Calculated properties

Calculations on SrCaAu2Zn in Imm2 with DFT (PBEsol) yield a bulk modulus of 58 GPa. Calculations on orthorhombic dibarium stannate in Fddd with hybrid DFT (HSE06) yield a bulk modulus of 66 GPa. Calculations on cubic BaRuIn3 intermetallic in Pm-3m with hybrid DFT (HSE06) yield a bulk modulus of 67 GPa. With DFT (PBEsol), we obtain for Ta3NbAs4 in C2 a bulk modulus of 188 GPa. With MACE-MPA-0 (machine-learned potential), we obtain for rhombohedral scandium aluminum oxide (Sc3AlO6) in R-3 a bulk modulus of 167 GPa. With DFT (PBEsol), we obtain for rhombohedral cadmium zinc sulfide (CdZn4S5) in R3m a bulk modulus of 74 GPa. With PET-OMAD-S (machine-learned potential), we obtain for tetragonal AgBGeO4 in I-4 a bulk modulus of 103 GPa. With DFT (PBEsol), we obtain for rhombohedral Zr3Ti3AgIn intermetallic in R3 a bulk modulus of 115 GPa.